Crystal	Space group	System	Theory	Volume per atom [Å3/atom]
Mg4Ta2Pd3Pt3	Pmma	2 + 2 superlattice	PET-MAD-S 1.6 (machine-learned potential)	15.8